Simulation summary

A Zn atom (bonded to 4 O; 3.39 Å from the defect) at an O vacancy holding one H (charge +1; as H on metal; the missing O was bonded to 2 In and 2 Zn; nearest metals Zn at 2.0 Å, Zn at 2.0 Å, In at 2.2 Å, In at 2.9 Å and Zn at 3.2 Å) in amorphous oxide of In and Zn in the atomic ratio 1:5 was studied in HSE06 on r2SCAN geometries (remark: such values missed their lab check; a learned potential made the glass), where its quadrupole coupling C_Q of ⁶⁷Zn equals 20.9 MHz.

Within LAK with a full core hole on r2SCAN geometries, an O atom (neighbours Ga at 1.91 Å (which has 5 O), Ga at 2.02 Å (5 O), In at 2.05 Å (6 O), In at 2.23 Å (6 O)) in amorphous oxide of In and Ga in the atomic ratio 1:5 (quenched structure 3, no defects, broadening of 1 eV, energy axis shifted so the ZnO peak matches experiment) (remark: not checked against measurements; a learned potential made the glass) is found to have a peak cross-section of the O K-edge absorption (1st of 3 peaks) of 1.00 Mb, a peak cross-section of the O K-edge absorption (2nd of 3 peaks) of 0.70 Mb and a peak cross-section of the O K-edge absorption (3rd of 3 peaks) of 0.84 Mb.